ωB97M-V/SMD//B3LYP-D4 gives the aqueous cleavage of the Ge-H bond of Ge(GeH3)F2-H (a cluster model of germanium) by HF (3 further explicit waters, etchant at 1 mol/L, associative path) (remark: this method missed its lab check) a Gibbs free energy of the reactant complex relative to the separated reactants at 25 °C of 27.6 kJ/mol, a relative Gibbs energy of TS1 (Ge-F bond forming and H transfer, 25 °C, separated reactants taken as zero) of 28.3 kJ/mol, a relative Gibbs energy of the intermediate adduct (25 °C, separated reactants taken as zero) of 27.3 kJ/mol, a G_rel of the second TS (Ge–H bond rupture with H transfer, 25 °C, zero at the isolated reactants) of 116.8 kJ/mol and a relative free energy of the product complex (PC) at 25 °C, with the sum of the isolated reactants set to zero of -7.8 kJ/mol. PBE0-D3(BJ)/SMD//B3LYP-D4 predicts that the aqueous cleavage of the Sn-O bond of Sn(OH)3-OZn(OH)(H2O)2 (a cluster model of an oxide of In, Ga, Zn or Sn, such as IGZO or ITO) by HF2⁻ (3 further explicit waters, etchant at 1 mol/L, a path on which the metal first binds the new group) (remark: this method missed its lab check; includes the metal's uptake of water; the metal may hold too few waters; forms with a further bridge, which can be much lower, were left out) has a Gibbs free energy of the reactant complex relative to the separated reactants at 25 °C of -76.1 kJ/mol, a free energy of the Sn–F bond-forming transition state TS1 relative to the isolated reactants at 25 °C of -59.4 kJ/mol, a ΔG of the first intermediate (bond unbroken, new non-aqua ligand on the metal) vs. separated reactants at 25 °C of -109.4 kJ/mol, a G(INT2) − G(separated reactants) at 25 °C (bond intact, new non-aqua ligand on the metal) of -71.9 kJ/mol, a Gibbs free energy of TS3 (Sn-O bond cleavage) relative to the separated reactants at 25 °C of -66.1 kJ/mol and a relative free energy of the product complex (PC) at 25 °C, with the sum of the isolated reactants set to zero of -108.1 kJ/mol.